{"formula": "Ca3Al2O6", "sg": "I4/mmm", "xc": "r2SCAN+D3(BJ)", "lowest optical phonon at the zone centre (negative if imaginary) [cm⁻¹]": 131.9, "mean electronic relative permittivity": 3.381, "long-wavelength refractive index (mean over directions)": 1.839, "birefringence (extraordinary less ordinary index)": 0.029, "expt.": "Ca3Al2O6 (Pa-3): refractive index = 1.71 (at 589 nm, 298 K)"}
{"formula": "ordered In0.5Al0.5N", "sg": "P3m1", "case": "uniaxially strained by +1.6% along [1-100]", "xc": "r²SCAN", "lowest optical phonon at the zone centre (negative if imaginary) [cm⁻¹]": 151.3, "mean lattice thermal conductivity at 300 K [W/(m K)]": 84.10, "lattice thermal conductivity across the c axis at 300 K [W/(m K)]": 91.81, "lattice thermal conductivity along the c axis at 300 K [W/(m K)]": 68.68, "mean lattice thermal conductivity at 300 K with a single isotope of each element [W/(m K)]": 84.93}
{"formula": "Al7P5As2", "sg": "R3m", "xc": "PBEsol", "lowest optical phonon at the zone centre (negative if imaginary) [cm⁻¹]": 48.26, "mean electronic relative permittivity": 8.625, "long-wavelength refractive index (mean over directions)": 2.937, "birefringence (extraordinary less ordinary index)": -0.001}
{"formula": "Al2NP", "sg": "Pmc2_1", "xc": "PET-MAD-S 1.6+D3(BJ) (machine-learned potential)", "lowest optical phonon at the zone centre (negative if imaginary) [cm⁻¹]": 151.9}